Simulation summary

| compound | space group | system | functional | result |
|---|---|---|---|---|
| Ca$_2$LaGeN | P4/mbm | temperature: 300, bands: hse06 | Boltzmann transport with scattering in proportion to the density of states (r²SCAN's bands fitted to HSE06's, with spin-orbit coupling) | Seebeck coefficient α (no doping, 300 K, 1/τ ∝ DOS) 3 uV/K |
| SrSnSb$_2$ | I-42d | temperature: 300, bands: hse06 | Boltzmann transport with scattering in proportion to the density of states (r²SCAN's bands fitted to HSE06's, with spin-orbit coupling) | Seebeck coefficient α (no doping, 300 K, 1/τ ∝ DOS) 332 uV/K |
| Sn3Ge | P-4m2 | - | Boltzmann transport with scattering in proportion to the density of states (r²SCAN's bands fitted to HSE06's, with spin-orbit coupling) | Seebeck coefficient α (no doping, 300 K, 1/τ ∝ DOS) -24 uV/K; Seebeck coefficient at 300 K and an electron concentration of 10²⁰ cm⁻³ with a scattering rate proportional to the density of states -19 uV/K; thermopower at p = 10²⁰ cm⁻³ and T = 300 K with a scattering rate proportional to the density of states 5 uV/K |
| ordered HgSe$_{0.5}$S$_{0.5}$ | I-42d | temperature: 300, bands: hse06 | Boltzmann transport with scattering in proportion to the density of states (r²SCAN's bands fitted to HSE06's, with spin-orbit coupling) | Seebeck coefficient α (no doping, 300 K, 1/τ ∝ DOS) -51 uV/K |
| LaScPd$_2$Bi$_2$ | R3m | temperature: 300, bands: hse06 | Boltzmann transport with scattering in proportion to the density of states (r²SCAN's bands fitted to HSE06's, with spin-orbit coupling) | Seebeck coefficient α (no doping, 300 K, 1/τ ∝ DOS) 296 uV/K |